Simulation summary

| formula | symmetry | system | functional | remark | result |
|---|---|---|---|---|---|
| Hf₃S₃Te₂Se | P31m, no. 157 | - | rev-vdW-DF2 | doubtful | mean density of states in a window of roughly ±0.2 eV centred on EF 0.089 states/eV per atom |
| Mo₃CrN₄ | P2/m, no. 10 | (001) in-plane biaxial strain of +3%, no out-of-plane cell relaxation | PBE | doubtful | mean density of states in a window of roughly ±0.2 eV centred on EF 0.564 states/eV per atom; E(ε) − E(0) 38.91 meV atom⁻¹; ⟨σ∥⟩ (tension positive) 20.00 GPa |
| Cr₄TiVC₄ | C2/m, no. 12 | - | r2SCAN | - | mean density of states in a window of roughly ±0.2 eV centred on EF 0.875 states/eV per atom |
| rutile PdO₂ | - | at a pressure of 4 GPa | PBE | - | mean density of states in a window of roughly ±0.2 eV centred on EF 0.809 states/eV per atom |
| CuZn | R3̄m, no. 166 | +1.5% isotropic strain within the (0001) plane | PBE | - | mean density of states in a window of roughly ±0.2 eV centred on EF 0.277 states/eV per atom; ⟨σ∥⟩ (tension positive) 3.070 GPa |
| RhCo3 | Pmm2 | +1.5% uniaxial strain along [001] | PBE | - | mean density of states in a window of roughly ±0.2 eV centred on EF 1.061 states/eV per atom; average band velocity magnitude at EF 2.852 10⁵ m/s; DOS spin polarization near EF -35.51 %; highest spin moment of any atom 1.784 μB; E(ε) − E(0) 2.156 meV atom⁻¹; σ_uniaxial (tensile > 0) 3.884 GPa |
| CaRu₂HfO₆ | R32, no. 155 | - | PBEsol | - | mean density of states in a window of roughly ±0.2 eV centred on EF 0.665 states/eV per atom; DOS spin polarization near EF -25.13 %; highest spin moment of any atom 0.532 μB |
| Sr₂TiBiO₆ | P4/mmm, no. 123 | - | PBE | doubtful | mean density of states in a window of roughly ±0.2 eV centred on EF 0.064 states/eV per atom |
| PtNi₂RuAl₂ | P4mm, no. 99 | - | r2SCAN | - | mean density of states in a window of roughly ±0.2 eV centred on EF 0.867 states/eV per atom |
| Si₅C₄Ge | I4̄m2, no. 119 | ε_[001] = +1.5%, uniaxial | PBEsol | doubtful: the k-mesh, or the interpolation on it, may be too coarse | mean density of states in a window of roughly ±0.2 eV centred on EF 0.141 states/eV per atom |
| PdAu | R3̄m, no. 166 | under uniaxial strain of +2.4% in the [11̄00] direction, other dimensions fixed | PBEsol | doubtful: the average over energy may be far from the value at the Fermi level itself, and can even change the other way | mean density of states in a window of roughly ±0.2 eV centred on EF 0.671 states/eV per atom |
| TiMoN₂ | P6̄m2, no. 187 | - | PBEsol | - | mean density of states in a window of roughly ±0.2 eV centred on EF 0.584 states/eV per atom; average band velocity magnitude at EF 2.666 10⁵ m/s |
| TaNb3N4 | C2/m | - | LAK | - | mean density of states in a window of roughly ±0.2 eV centred on EF 0.347 states/eV per atom |
| Heusler ZrCo2Sn | Fm-3m | - | PBEsol | - | mean density of states in a window of roughly ±0.2 eV centred on EF 0.327 states/eV per atom; average band velocity magnitude at EF 3.410 10⁵ m/s; DOS spin polarization near EF 43.14 %; Voigt–Reuss–Hill shear modulus 82.68 GPa; E_VRH 214.0 GPa; C11 262.0 GPa |
| TiS₂ | P3̄m1, no. 164 | -3% isotropic strain within the (0001) plane | LDA | - | mean density of states in a window of roughly ±0.2 eV centred on EF 0.247 states/eV per atom; average band velocity magnitude at EF 4.381 10⁵ m/s; E(ε) − E(0) 18.83 meV atom⁻¹; ⟨σ∥⟩ (tension positive) -5.944 GPa |
| Ag3Ni | Pm-3m | - | WC | doubtful | mean density of states in a window of roughly ±0.2 eV centred on EF 0.495 states/eV per atom |